Simulation summary

When a Pt substitutional on Au (Pt_Au) in tetragonal La2AuGe in P4/mmm (1-in-8 replacement) is calculated with AM05, the average DOS within approximately ±0.4 eV of the Fermi level is 0.793 states/eV per atom. When orthorhombic ZrSbSe in Immm is calculated with PET-OMAD-S (machine-learned potential), the B0 is 80 GPa. We ran r2SCAN meta-GGA on the (010) monoclinic Cu2SiS3 surface (film thickness 16.6 Å) (remark: doubtful: it includes the strain energy of another functional's geometry) and found that its γ_surf is 0.5 J/m2. We ran r2SCAN meta-GGA on a Bi substitutional on Te (Bi_Te) (site 2 of 7) in monoclinic ordered WS0.25Te1.75 in Cm (1-in-14 replacement) (remark: doubtful: it includes the strain energy of another functional's geometry) and found that its substitution energy is 1.5 eV.